First-principles data

indium phosphide (space group F-43m), relaxed [111] tensile loading at a fixed hydrostatic pressure of −2 GPa, stress and strain measured from equilibrium at that pressure / HSE06 on r2SCAN geometries (remark: not checked against measurements) / theoretical tensile strength (estimated at the strain of the r2SCAN stress peak) 10.1 GPa
[TeO(C2H3O2)(OH)4]⁻ in aqueous solution, octahedral, singlet, ligand bound by 1 carboxyl O; ligand, in any protonation state: acetate / B3LYP-D4/C-PCM with no outer waters / oxygen–hydrogen bond length for the most positive hydrogen 0.974 Å / zero-point energy 282.1 kJ/mol / CN_Te 6
amorphous HfO2 with 6.7 OH per nm², reaction aniline → aniline* (which only swaps a proton with the surface), 1.19 nm² cell / HSE06-D3(BJ)//r2SCAN+rVV10 (remark: not checked against measurements; one patch of a glass that a learned potential made; other bonds change too; the step only swaps a proton, and leaves the molecule whole) / adsorbed-product state energy with respect to the isolated reactants -1.51 eV
gaseous MnBr(CO)2, name: bromodicarbonylmanganese / r2SCAN-D4//ωB97X-D3(BJ) (remark: not checked against measurements) / IP_vert 7.78 eV / adiabatic ionization energy 7.47 eV / electron affinity at the fixed neutral geometry 1.62 eV
3C-SiC (space group F-43m), Be on Si's site, in its lowest form at each charge / DFT-r2SCAN (remark: not checked against measurements) / ΔV_rel (q = -1, EF = EV) -0.1 Å3 / relaxation volume (charge state -1, electron reservoir at the CBM) 0.4 Å3 / slope of defect formation energy vs. (001) biaxial tensile strain, charge state -1, Fermi level at VBM 2 meV/% / lowest slope of formation energy vs. tensile strain among defect orientations, uniaxial stress along [110], charge -1, Fermi level at the valence band maximum -6 meV/% / maximum strain derivative of the defect formation energy over orientations, uniaxial tension along [110], charge state -1, Fermi level at the VBM 8 meV/%
bare RuAl (110) substrate, surface Ru atom (bonded to 6 Al and 4 Ru, and to O and C of the adsorbate; 0.1 Å above the adsorbate-free surface's top heavy atom; one of 2 alike) beside intact adsorbed CoCp(CO)2, coverage = 1.00/nm2 / r2SCAN ΔSCF on r2SCAN+rVV10 geometries (remark: its lab check passed, but had no case like this) / binding energy offset of the ruthenium 3d5/2 photoemission peak from the substrate's own peak 0.21 eV / initial-state term of ΔEB(Ru 3d5/2) relative to the substrate line 0.32 eV / relaxation contribution to the Ru 3d5/2 chemical shift with respect to the substrate peak -0.11 eV
Si0.5Ge0.5(100)(2×1) with two F per dimer (one on each atom), etch step (*Si)2SiF2 + HF(g) → (*Si)SiF3 + *SiH (HF breaking the Si-Si back bond; once the site has reacted with 1 F2), scission of the 2.34 Å bond at the Si center initially coordinated by F (1.59 Å), F (1.59 Å), Si (2.33 Å) and Si (2.34 Å), 1.22 nm² cell / HSE06-D3(BJ)//r2SCAN+rVV10 (remark: its k-points omit Γ, so the gap may be too wide; one random arrangement of the alloy) / calculated band gap of the thin slab before the reaction step, including surface states 1.91 eV / slab valence band maximum (VBM) including surface states, relative to vacuum, before reaction -7.36 eV / lowest unoccupied level of the slab relative to the vacuum level before reaction -5.45 eV / calculated transition-state bandgap of the thin slab with surface states 1.73 eV / calculated bandgap of the thin slab with surface states in the adsorbed-product configuration 2.01 eV
elementary step Al(C2H5)F2* + * → AlF2* + C2H5* on Al-terminated Al3Ta(110) / rev-vdW-DF2 / stretched Al-C bond length in the TS geometry (bond breaking) 3.10 Å / transition-state imaginary-mode wavenumber with immobile slab atoms, sign dropped 58 1/cm / net Bader charge of the adsorbate at the transition state -1.18 e / ΔE_ZPE‡ for the forward reaction -0.03 eV
SiMe3(NHSiMe3) adsorbed on bare AlN(10-10), coverage 0.59 per nm², reacted: split into Si2C5H16N (on Al and N) and CH3 (on Al), 1 Si-C bond opened / r2SCAN+rVV10 (remark: not checked against measurements; other products may be lower) / reactive adsorption energy E_ads vs. gas-phase adsorbate (more negative = stronger binding) -3.66 eV
bare (0001)-oriented cobalt surface, ordered monolayer of the carboxylic acid C9H18O2 (R-COOH → RCOO* + ½ H2, R = octyl), 4.76 × 10¹⁴ molecules/cm², 1 per cell / r2SCAN+rVV10 on rev-vdW-DF2 geometries (remark: not checked against measurements) / grafting energy per molecule from the vapour onto the ungrafted surface (favourable when negative) -1.71 eV / substrate workfunction (WF) before SAM deposition 5.11 eV
the reaction COH* → CO* + H* on Si-terminated MnP-type RhSi(011) (axes b < a < c) / harmonic transition-state theory on optB88-vdW//rev-vdW-DF2 (remark: the same calculation in rev-vdW-DF2 missed its lab check on barriers) / log10 of the forward rate coefficient in s⁻¹ at 200 °C 10.7 / log10 of the forward rate coefficient in s⁻¹ at 300 °C 11.1 / log10 of the forward rate coefficient in s⁻¹ at 400 °C 11.3 / base-10 logarithm of the per-site reverse rate constant in s⁻¹ at 300 °C and unit coverages -3.1
orthorhombic zirconium ruthenium phosphide, at the r2SCAN equilibrium geometry, lattice constants ordered b < a < c / DFT-PBEsol / ballistic conductance per unit area across the (001) plane 0.472 ×10¹⁵ S/m² / ballistic conductance per unit area across the (100) plane 0.395 ×10¹⁵ S/m² / ballistic conductance per unit area across the (010) plane 0.433 ×10¹⁵ S/m² / ballistic conductance per unit area across the (110) plane 0.400 ×10¹⁵ S/m² / ballistic conductance per unit area across the (101) plane 0.449 ×10¹⁵ S/m² / ballistic conductance per unit area across the (011) plane 0.456 ×10¹⁵ S/m²
loss of one H atom from adsorbed C2H6 to the Al/Sc-terminated Al3Sc(111) surface, leaving C2H5* and H* / harmonic transition-state theory on RPBE//rev-vdW-DF2 / base-10 logarithm of the per-site reverse rate constant in s⁻¹ at 300 °C and unit coverages 4.0 / log10 of the fraction of gas-phase collisions with the surface that lead to reaction at 300 °C -16.2
post-reaction complex of the ligand exchange IrF6 + Zn(C2H5)2 → Ir(C2H5)F5 + Zn(C2H5)F in the gas phase, multiplicity = 4 / ωB97X-D3(BJ) / entropy difference ΔS vs. free reactants (298 K, 1 bar) -124.2 J/(mol K) / length of the shorter additional bond between the reactants (F-Zn) 1.90 Å / Mayer bond order of the shorter additional F-Zn bond between the two reactants 0.52 / fluorine–zinc interatomic distance (longer additional reactant–reactant bond) 2.08 Å / MBO(F–Zn) for the longer additional inter-reactant bond 0.28 / Hirshfeld fragment charge (first reactant) -0.79 e
two-atom system of uncharged Be and Ba in free space, ΔE = E_pair − ΣE_atom, lowest electronic state identified / scalar-relativistic Hartree-Fock (remark: not checked against measurements) / potential energy of interaction with the atoms 0.4 Å apart 916.8 eV / potential energy of interaction with the atoms 0.45 Å apart 687.6 eV / potential energy of interaction with the atoms 0.5 Å apart 524.1 eV / potential energy of interaction with the atoms 0.6 Å apart 313.6 eV / potential energy of interaction with the atoms 0.7 Å apart 196.9 eV / potential energy of interaction with the atoms 0.8 Å apart 129.8 eV
AlHI2* → AlHI* + I* on Cu(111) / RPBE//rev-vdW-DF2 (remark: this method puts whole depositions too far uphill; an adsorbate has partly split) / ΔEr (each adsorbed species calculated separately) 0.03 eV
amorphous InGaZnO4 with a surface OH concentration of 6.9 × 10¹⁴ cm⁻², etch step *Zn + *OH + HBr(g) → *Zn-Br + H2O(g) (HBr turning OH into H2O, with its Br going to Zn), A = 1.16 nm² per surface cell / RPBE//r2SCAN+rVV10 (remark: not checked against measurements; no saddle was found; one patch of a glass that a learned potential made; the surface is metastable, as it has a lower form) / maximum energy climb along the path through desorption, from any state to a later one 0.00 eV
the transition state of the gas-phase protolysis MoOCl4 + CH3CH(CH3)OH → MoO(CH3CH(CH3)O)Cl3 + HCl, singlet path / ωB97X-D3(BJ) / distance between the Mo and Cl atoms of the bond being broken 2.80 Å / Mayer bond index of the breaking Mo···Cl bond 0.49 / distance between the H and O atoms of the bond being broken 1.25 Å / Mayer bond index of the breaking H···O bond 0.36 / d(Mo–O) of the forming bond 1.99 Å / BO_Mayer(Mo–O) of the forming bond 0.66
amorphous In-Ga-Zn oxide (In:Ga:Zn = 1:3:2), In atom (neighbours O at 2.04, 2.10, 2.13 and 2.25 Å; nearest metal Ga at 3.07 Å; 2.04 Å from the defect) at an O vacancy (charge +1; the missing O was bonded to 2 In, 1 Ga and 1 Zn; nearest metals In at 2.0 Å, In at 2.0 Å, Ga at 2.2 Å, Zn at 2.5 Å and Zn at 3.6 Å) / DFT-r2SCAN (remark: a learned potential made the glass; this form is never the stable one in HSE06) / site-projected s spin magnetisation (PAW sphere) 0.034 electrons / p contribution to the atom's net spin in its projector augmented-wave (PAW) sphere 0.025 electrons / d-orbital spin population in the atom's PAW sphere 0.005 electrons
polar o-phase ZrO2 (Pca2_1) doped with Ca on 3.12% of cation sites, with 1.56% of the O sites vacant for charge compensation and a further 3.12% vacant uncompensated, fully relaxed (zero stress), one Zr31CaO61 SQS realization, single ferroelectric domain, Voigt axes 1 ∥ long lattice vector and 3 ∥ P counted from fluorite / DFT-r2SCAN (remark: not checked against measurements) / stiffness coefficient C44 78 GPa / stiffness coefficient C55 71 GPa / stiffness coefficient C66 103 GPa
the gas-phase dissociative electron attachment e⁻ + SiF2(NH2) → SiF2 + NH2⁻ / ωB97M-V//ωB97X-D3(BJ) (remark: not checked against measurements) / thermodynamic energy threshold E_thr at 0 K 1.71 eV
hydrogenated amorphous silicon carbide (SiC:H) with 42% H (modelled as Si40C44H60), reaction Si-Si + HCl → Si-Cl + H-Si of one molecule with one Si-Si bond, at one 2.39 Å bond picked as typical, with the attacked Si bonded to 1 H, 2 C and 1 Si, and the leaving Si to 2 C and 2 Si at angles of 95°, 115° and 130° to the bond / r2SCAN+rVV10 (remark: not checked against measurements; the glass is a bond-switching model) / initial-state energy (molecule next to the bond) referenced to the free gas and the bare glass 0.38 eV
CH3CN adsorbed on Al/Ni-terminated NiAl(110) / RPBE//rev-vdW-DF2 (remark: the same calculation in rev-vdW-DF2 missed its lab check) / binding energy to the surface (negative if bound) -0.13 eV / ΔE_form with CH4, NH3 and H2 gases as the energy reference 3.36 eV
amorphous SiO2 with 4.1 F per nm², reaction RuO4 → RuO4 (which only trades O with the surface, and is left with no bond to it), 1.45 nm² cell, gas at 10 Pa / transition-state theory on rev-vdW-DF2//r2SCAN+rVV10 (remark: this method missed its lab check on sticking probabilities; a product has no bond to the surface, and might desorb; one patch of a glass that a learned potential made; other bonds change too; the slab has a lower form; with estimated vibrations) / lg(k_rev/s⁻¹), T = 250 °C -7.7
gaseous AsH(OtBu), name: (tert-butoxo)hydridoarsenic / ωB97M-V//ωB97X-D3(BJ) (remark: not checked against measurements) / adiabatic ionization energy 7.51 eV
Cl_O in amorphous In-Zn oxide (In:Zn = 1:1), parent site O, CN = 4: Zn (1.97 Å), In (2.17, 2.17, 2.22 Å) / HSE06 (relaxed in HSE06) (remark: a learned potential made the glass; not checked against measurements; one site in one model) / energy of reaction of ½Cl2 with the oxygen vacancy of charge +2 to give a filled site of charge +1 (Fermi level at the bottom of the conduction band, negative if energetically favourable) -1.62 eV
HCl-mediated Ge–O bond scission in the GeO2 model cluster Ge(OH)3-OGe(OH)3 in water, 3 more waters included explicitly, 1 mol dm⁻³ etchant with its components already associated, proceeds associatively / ωB97M-V/C-PCM//B3LYP-D4 (remark: this method missed its lab check; in ωB97M-V/SMD it lies below a neighboring minimum, so is no barrier from that side) / activation free energy from the separated reactants to the first transition state (Ge–Cl bond formation) at 25 °C 14.2 kJ/mol / Gibbs free energy change from the isolated reactants to the second transition state (hydrogen transfer) at 25 °C 3.6 kJ/mol
amorphous Si3N4 with 4.3 NH2 and 4.3 NH per nm², reaction NH2* + FC6H4NH2 → C6H5FN* + NH3, 1.16 nm² cell, gas at 10 Pa / transition-state theory on rev-vdW-DF2//r2SCAN+rVV10 (remark: this method missed its lab check on sticking probabilities; its edge-sharing tetrahedra may be unusually reactive; one patch of a glass that a learned potential made; the adsorbed and transition states count from slightly different forms of the surface; the slab has a lower form; with estimated vibrations) / log10(net TOF / s⁻¹) at 150 °C, without competing reactions -12.3 / log10(net TOF / s⁻¹) at 250 °C, without competing reactions -10.2 / log10(net TOF / s⁻¹) at 350 °C, without competing reactions -8.8 / log10(net TOF / s⁻¹) at 450 °C, without competing reactions -7.8
aluminum (space group Fm-3m), relaxed [100] tensile loading at a fixed hydrostatic pressure of 4 GPa, with the pressurized crystal as the stress and strain reference / DFT-r2SCAN / lowest vibrational frequency of a small supercell strained 17.5% in tension (rigid translations removed, imaginary shown as negative) -0.43 THz
gas-phase reaction Cu(OtBu) → Cu(OH) + Me2C=CH2 / transition-state theory on PBE0-D3(BJ) (remark: not checked against measurements) / decadic logarithm of k∞ in s⁻¹ at a temperature of 200 °C -10.1 / decadic logarithm of k∞ in s⁻¹ at a temperature of 300 °C -6.0 / decadic logarithm of k∞ in s⁻¹ at a temperature of 400 °C -3.1
unsupported 8-cation-layer (011) slab cleaved from ferroelectric o-Hf0.5Zr0.5O2 (Pca21), P ∥ c, alternating Hf/Zr planes, 4 H2O(ads) per face and 1 H⁺ moved (P+ face → P− face) per 37 Å² / r2SCAN+rVV10 (remark: not checked against measurements) / mean cation–O bond length for 3-coordinate O on the negatively polarized surface 2.10 Å / average net Bader charge of O with 3 cation neighbors at the P− surface -1.31 e / mean bond length ⟨d⟩ between OH and its 1 cation neighbour on the face with negative bound charge 2.09 Å / Bader charge averaged over OH species bonded to 1 cation at the surface with negative bound charge -0.68 e / average bond length of OH coordinated to 2 cations on the negatively polarized surface 2.21 Å / mean net charge from Bader analysis of OH with 2 cation neighbours on the polarisation's negative face -0.71 e
aqueous cleavage of the Si-C bond of Si(OH)3-CH2Cl (a cluster model of a low-k film, as made or after a plasma) by acid hydrolysis with H3O⁺, explicit solvation by 3 extra waters, 1 molar etchant, direct channel, not via an adduct / ωB97M-V/SMD//B3LYP-D4 (remark: this method missed its lab check; probably too high, as the hydronium must stay beside the bond) / G(reactant complex) − G(separated reactants) at 25 °C 29.4 kJ/mol / Gibbs energy of the transition state relative to the separated reactants (Si-O forms, Si-C breaks and 2 H transfers, 25 °C) 195.9 kJ/mol / product-complex free energy at 25 °C, referenced to the free reactants -50.8 kJ/mol